compound & space group & functional & result & measured \\
\hline
Zr2Nb5C2 & No. 129 & r2SCAN & ρ 7.72 g/cm3; E_hull (compound itself excluded from the hull) 27 meV/atom; atomisation energy per atom 6.96 eV per atom; DOS at E_F 0.84 per eV per atom & - \\
inverse spinel nickel cobaltite & No. 74 & r²SCAN+U & ρ 5.91 g/cm3 & NiCo2O4 (spinel, Fd-3m): density = 6.015 g/cm³ (X-ray density) \\
CoO & P63/mmc & r²SCAN+U+rVV10 & ρ 6.47 g/cm3; E_hull (compound itself excluded from the hull) 103 meV/atom & CoO (Fm-3m): density = 6.5 g/cm³ (298 K) \\
Gd2Ta3N5 & No. 194 & r2SCAN & ρ 12.93 g/cm3; E_hull (compound itself excluded from the hull) 77 meV/atom; atomisation energy per atom 7.04 eV per atom; DOS at E_F 0.03 per eV per atom & - \\
MgMoAl4 & No. 216 & r2SCAN & ρ 3.99 g/cm3; E_hull (compound itself excluded from the hull) 159 meV/atom; atomisation energy per atom 3.71 eV per atom; DOS at E_F 0.04 per eV per atom & - \\
MnF3 & Cmcm & r²SCAN+U & ρ 3.88 g/cm3; E_hull (compound itself excluded from the hull) 90 meV/atom & MnF3 (triclinic, distorted rhombohedral, P-1): density = 3.66 g/cm³ (powder, X-ray diffraction) \\
rhombohedral germanium telluride & - & r²SCAN+rVV10 & ρ 6.12 g/cm3; E_hull (compound itself excluded from the hull) 24 meV/atom; atomisation energy per atom 3.33 eV per atom & density = 6.14 g/cm³, cohesive energy = 589 kJ/mol (heats of formation) \\
Rb4LiCl5 & I4/m & r²SCAN+rVV10 & ρ 3.02 g/cm3; atomisation energy per atom 3.33 eV per atom & - \\
Cs2CuF4 & No. 14 & r²SCAN+rVV10 & ρ 4.66 g/cm3; E_hull (compound itself excluded from the hull) 72 meV/atom; atomisation energy per atom 3.84 eV per atom & - \\
CsLaTe2 & R-3m & r²SCAN+rVV10 & ρ 5.10 g/cm3; E_hull (compound itself excluded from the hull) -110 meV/atom; atomisation energy per atom 4.26 eV per atom & - \\
ditungsten boride & No. 140 & r2SCAN & ρ 17.09 g/cm3; E_hull (compound itself excluded from the hull) -13 meV/atom; atomisation energy per atom 7.64 eV per atom; DOS at E_F 0.54 per eV per atom & density = 17.14 g/cm³ (γ, tetragonal) \\
ZrAl8C7 & No. 166 & r2SCAN & ρ 3.48 g/cm3; E_hull (compound itself excluded from the hull) 11 meV/atom; atomisation energy per atom 5.80 eV per atom; DOS at E_F 0.06 per eV per atom & - \\
CaBe(OH)4 & No. 9 & r2SCAN & ρ 2.37 g/cm3; E_hull (compound itself excluded from the hull) 48 meV/atom; atomisation energy per atom 4.53 eV per atom & - \\
Fe2O3·H2O & No. 13 & r²SCAN+U+rVV10 & ρ 4.12 g/cm3; E_hull (compound itself excluded from the hull) 87 meV/atom & FeOOH (goethite (α), Pnma): density = 4.3 g/cm³ (natural mineral) \\
potassium perchlorate & No. 11 & r2SCAN & ρ 2.53 g/cm3; E_hull (compound itself excluded from the hull) 39 meV/atom; atomisation energy per atom 2.98 eV per atom & KClO4 (orthorhombic, Pnma): density = 2.524 g/cm³ (284 K, listed as specific gravity) \\
LuAcO3 & No. 74 & LDA & ρ 10.21 g/cm3 & - \\
BaMgHgSb2 & No. 156 & PBE & ρ 6.08 g/cm3; E_hull (compound itself excluded from the hull) 11 meV/atom; atomisation energy per atom 2.40 eV per atom; DOS at E_F 0.04 per eV per atom & - \\
CaMnSi & Pnma & r2SCAN & ρ 3.35 g/cm3; E_hull (compound itself excluded from the hull) 47 meV/atom; atomisation energy per atom 3.80 eV per atom & - \\
manganese tribromide & No. 167 & r2SCAN & ρ 4.63 g/cm3; E_hull (compound itself excluded from the hull) 91 meV/atom; atomisation energy per atom 2.67 eV per atom; DOS at E_F 0.30 per eV per atom & - \\
CeNb2O6 & No. 51 & r²SCAN+U & ρ 5.67 g/cm3 & - \\
B3PS3 & C2221 & r2SCAN & ρ 2.84 g/cm3; E_hull (compound itself excluded from the hull) 85 meV/atom; atomisation energy per atom 4.81 eV per atom & - \\
LiV2F6 & No. 150 & r²SCAN+U & ρ 3.76 g/cm3; E_hull (compound itself excluded from the hull) -11 meV/atom & - \\
Cs2AuO2I & No. 63 & r2SCAN & ρ 4.46 g/cm3; E_hull (compound itself excluded from the hull) 84 meV/atom; atomisation energy per atom 3.06 eV per atom & - \\
RbNaLi2O2 & No. 129 & r2SCAN & ρ 3.26 g/cm3; atomisation energy per atom 3.30 eV per atom & - \\
BaPdSc2Se6 & C2/m & r²SCAN+rVV10 & ρ 4.59 g/cm3; E_hull (compound itself excluded from the hull) 166 meV/atom; atomisation energy per atom 4.56 eV per atom & - \\
Y3Pd4Ga7 & Immm & r2SCAN & ρ 7.78 g/cm3; E_hull (compound itself excluded from the hull) 30 meV/atom; atomisation energy per atom 4.27 eV per atom; DOS at E_F 0.43 per eV per atom & - \\
sodium lutetium tungstate & No. 82 & r2SCAN & ρ 7.80 g/cm3; E_hull (compound itself excluded from the hull) 7 meV/atom; atomisation energy per atom 6.37 eV per atom & - \\
strontium hexafluorozirconate & No. 67 & r2SCAN & ρ 4.41 g/cm3; E_hull (compound itself excluded from the hull) -9 meV/atom; atomisation energy per atom 5.76 eV per atom & - \\
Eu2H(BO3) & No. 12 & r²SCAN+rVV10 & ρ 6.57 g/cm3; E_hull (compound itself excluded from the hull) 120 meV/atom; atomisation energy per atom 5.64 eV per atom; DOS at E_F 0.07 per eV per atom & - \\
AuUSe & No. 139 & PBE & ρ 12.37 g/cm3; E_hull (compound itself excluded from the hull) 100 meV/atom; atomisation energy per atom 4.64 eV per atom; DOS at E_F 2.10 per eV per atom & - \\
NdMnIr3B & P6/mmm & r2SCAN & ρ 13.94 g/cm3; E_hull (compound itself excluded from the hull) 22 meV/atom; DOS at E_F 0.40 per eV per atom & - \\
Na4MnPtS4 & No. 72 & r2SCAN & ρ 3.52 g/cm3; atomisation energy per atom 3.54 eV per atom & - \\